| Formula | Symmetry | Case | Method | Remark | Result |
|---|---|---|---|---|---|
| Be$_2$PN$_3$ | Cmc2$_1$ | external pressure of 10 GPa | DFT-PBEsol | - | lowest optical phonon frequency at Γ (imaginary shown as negative) 315.7 1/cm; ε$_∞$ (isotropic average) 4.658; orientationally averaged refractive index in the long-wavelength limit 2.158 |
| MoCs$_2$F$_5$ | P4/mmm | under biaxial strain of -1.5% in the (001) plane | DFT-HSE06 | not the ground state | lowest optical phonon frequency at Γ (imaginary shown as negative) 42.47 1/cm |
| Ga4B2As3Sb3 | P3m1 | +1% biaxial strain in the (0001) plane | DFT-r2SCAN | - | lowest optical phonon frequency at Γ (imaginary shown as negative) 35.50 1/cm |
| Sn$_2$Rh | I4/mcm | under biaxial strain of +1% in the (110) plane | MACE-MPA-0 (machine-learned potential) | - | lowest optical phonon frequency at Γ (imaginary shown as negative) 81.71 1/cm |
| SnPtPd$_2$ | P4/mmm | under biaxial strain of -3% in the (001) plane | vdW-DF2 | - | lowest optical phonon frequency at Γ (imaginary shown as negative) 60.64 1/cm |
| MoIr | P4/mmm | on the lattice of VIr | HSEsol | - | lowest optical phonon frequency at Γ (imaginary shown as negative) 183.0 1/cm |
| LuLa$_3$O$_6$ | P3m1 | uniaxial [0001] strain of +1.2% | DFT-r2SCAN | - | lowest optical phonon frequency at Γ (imaginary shown as negative) 55.95 1/cm; ε$_∞$ (isotropic average) 4.401; orientationally averaged refractive index in the long-wavelength limit 2.098; Δn (n$_e$ − n$_o$) -0.039 |
| L21 AlCo$_2$Nb | - | strained +1.5% in shear between [001] and [110] | PET-OMat-S (machine-learned potential) | - | lowest optical phonon frequency at Γ (imaginary shown as negative) 200.2 1/cm |